First-principles data

formula	space group	case	theory	remark	result
Ti3Te5	P-1	-	LDA	-	density of states within about 0.4 eV of the Fermi level 0.747 states/eV per atom
TiRh3	Pm-3m	substitutional Zr on the Ti site, 12.5% Zr	LDA	-	density of states within about 0.4 eV of the Fermi level 0.909 states/eV per atom
Ba4BiSe2	I4_1/amd	substitutional La on the Ba site, 1 in 16	TM	-	density of states within about 0.4 eV of the Fermi level 0.703 states/eV per atom
Ag3Te	Pm-3m	substitutional Au on the Ag site, 1 in 24	HSE03	-	density of states within about 0.4 eV of the Fermi level 0.198 states/eV per atom
W2TiMoTe8	P3m1	substitutional Nb on the W site (site 1 of 2), 1 in 6	r²SCAN	-	density of states within about 0.4 eV of the Fermi level 0.323 states/eV per atom
NiAg3In6	P3m1	neutral In monovacancy (next to 5 Ag and 6 In), 30-atom cell	r²SCAN	-	density of states within about 0.4 eV of the Fermi level 0.322 states/eV per atom
post-perovskite CaIrO3	-	-	vdW-DF-C09	-	density of states within about 0.4 eV of the Fermi level 0.529 states/eV per atom
RuNiCu2Al4	Amm2	substitutional Cd on the Al site (site 1 of 2), 1 in 16	r²SCAN	-	density of states within about 0.4 eV of the Fermi level 0.297 states/eV per atom
VMoPt4Si6	Pm	neutral Pt vacancy (site 1 of 4), 24-atom cell	HSE06	-	density of states within about 0.4 eV of the Fermi level 0.191 states/eV per atom
RuRh6Pd	P4/mmm	-	r²SCAN	-	density of states within about 0.4 eV of the Fermi level 1.202 states/eV per atom
Hf6BGe2	P31m	neutral Hf monovacancy (11-fold site), 27-atom cell	r2SCAN+SOC	-	density of states within about 0.4 eV of the Fermi level 0.676 states/eV per atom
SrAuZn2Sn	I4mm	substitutional Ge on the Sn site, 11.1% Ge	rev-vdW-DF2	-	density of states within about 0.4 eV of the Fermi level 0.360 states/eV per atom
Mg15Y	P-6m2	substitutional Cu on the Mg site (site 1 of 5), 1 in 45	LDA	-	density of states within about 0.4 eV of the Fermi level 0.422 states/eV per atom
Ti4VCrN6	C2/m	neutral Ti vacancy (site 2 of 2), 24-atom cell	HSE06	-	density of states within about 0.4 eV of the Fermi level 0.198 states/eV per atom; spin polarisation near the Fermi level -10.65 %; net spin moment of the cell 8.49 μB; largest spin moment on one atom 2.558 μB
IrPd7	Fm-3m	neutral Ir antisite on the Pd site (next to 12 Pd), 32-atom cell	HSE06	-	density of states within about 0.4 eV of the Fermi level 1.039 states/eV per atom
Cu7Al	Fm-3m	neutral H interstitial, 32-atom cell	MS-PBEl	-	density of states within about 0.4 eV of the Fermi level 0.284 states/eV per atom
MgZnGa6	P4/mmm	-	r²SCAN	-	density of states within about 0.4 eV of the Fermi level 0.351 states/eV per atom
SnSi3	P3m1	-	SOGGA11	-	density of states within about 0.4 eV of the Fermi level 0.158 states/eV per atom
Mn	P63/mmc	neutral Mn interstitial, 36-atom cell	r²SCAN	-	density of states within about 0.4 eV of the Fermi level 1.179 states/eV per atom
W6Se3S	Amm2	-	OFR2	-	density of states within about 0.4 eV of the Fermi level 0.794 states/eV per atom
Hf3TaFe4	P4/mmm	neutral Hf monovacancy (site 2 of 2), 32-atom cell	TM	doubtful	density of states within about 0.4 eV of the Fermi level 0.566 states/eV per atom; largest spin moment on one atom 0.741 μB
Zr4In2N	I4_1/amd	-	r²SCAN	-	density of states within about 0.4 eV of the Fermi level 0.568 states/eV per atom
MgHf2C	P6_3/mmc	substitutional Cd on the Mg site, 1 in 8	PBEsol	-	density of states within about 0.4 eV of the Fermi level 0.637 states/eV per atom
Fe5Co6Ga	Immm	neutral Fe vacancy (site 1 of 3), 24-atom cell	PBEsol	-	density of states within about 0.4 eV of the Fermi level 0.650 states/eV per atom; spin polarisation near the Fermi level -30.10 %; net spin moment of the cell 41.45 μB; largest spin moment on one atom 2.732 μB